Simulation summary

1. MgCN2 [R-3m], -1% biaxial strain in the (11-20) plane: mBJ calculated band-gap energy 5.20 eV
2. defect chalcopyrite CoGa₂S₄, spins 120° spiral: DFT-HSE06 calculated band-gap energy 2.89 eV
3. TiAlN₂ [Pmma]: DFT-PBEsol calculated band-gap energy 0.00 eV
4. ZrIr₂Co [P4/mmm], -2.4% biaxial strain in the (100) plane: HISS+SOC calculated band-gap energy 0.00 eV
5. NbW3C4 [Fmm2]: DFT-HSE06 calculated band-gap energy 0.00 eV
6. SO₂ [Aea2], at 1 GPa: DD-PBE0 calculated band-gap energy 6.49 eV
7. Ti₂MoGe₂Si₄ [C222], +1.5% biaxial strain in the (100) plane, other dimensions held: DFT-PBEsol calculated band-gap energy 0.00 eV
8. Ca₃Sc₂O₆ [I4/mmm]: DFT-HSE06 calculated band-gap energy 4.42 eV
9. WTa₂S₄Se₂ [P-6m2], -3% biaxial strain in the (0001) plane: HSE06+D3(BJ) calculated band-gap energy 0.00 eV
10. AlGa₄NP₄ [P1], -2.4% biaxial strain in the (001) plane, other dimensions held: GLLB-SC calculated band-gap energy 2.51 eV
11. C₃H₂F₆O₄S₂ [P2₁]: HSE06+D3 calculated band-gap energy 7.24 eV
12. TiSSe [I2₁2₁2₁], +2% uniaxial strain along [010]: DFT-r2SCAN calculated band-gap energy 1.33 eV
13. TiNiPt₂AlGa [Amm2]: r2SCAN+rVV10 calculated band-gap energy 0.00 eV
14. Kr [Fm-3m]: GW (G₀W₀@HSE06) calculated band-gap energy 11.79 eV; vs experiment: Kr (solid, Fm-3m): band gap = 11.7 eV (from Wannier series limit, n=2 and 3 lines, optical exciton series)
15. C₅H₃ClN₂O₂ [P1], at 8 GPa: optB86b-vdW calculated band-gap energy 2.08 eV
16. Ag2CdSnTeS2Se [Cm], +2.4% uniaxial strain along [010]: DFT (LDA) calculated band-gap energy 0.00 eV
17. fluorite-type PbO₂, at 1.5 GPa: DFT-HSE06 calculated band-gap energy 0.00 eV; vs experiment: PbO2 (β, P42/mnm) at ambient pressure: optical gap = 1.7 eV
18. ordered HgGe₀.₅Si₀.₅P₂ [I-4]: DFT-HSE06 calculated band-gap energy 1.46 eV
19. CoNi₂Pd [P4/mmm], -2% biaxial strain in the (001) plane: DFT-PBEsol calculated band-gap energy 0.00 eV
20. C₄H₇I₂NS₂ [Cc], +0.8% uniaxial strain along [010]: DSH+SOC calculated band-gap energy 4.06 eV
21. RbCrF₃ [C2/m]: PBEsol+DMFT calculated band-gap energy 3.98 eV
22. C₆H₈N₂Te₂ [P2₁/c], at 4.5 GPa: r2SCAN+D3(BJ)-ATM calculated band-gap energy 0.00 eV
23. Mn₆ZnGeN₂ [P4/mmm]: DFT-HSE06 calculated band-gap energy 0.00 eV
24. P₄Te₃ [R-3m]: MS-B86bl calculated band-gap energy 0.00 eV